YInO3 (#8); GGA-PBEsol; shear modulus (Hill average) 41.13 GPa; Young's modulus (Hill average) 112.6 GPa; highest zone-centre vibration of the computed cell 614.6 cm⁻¹; energy of mixing from Y2O3 and In2O3 in the C2/m structure 14.63 meV/atom; Poisson's ratio (Hill average) 0.368; longitudinal speed of sound in a polycrystal 5.529 km/s
PtPdSn4 (#123); HSE; volume 22.7 Å³ per atom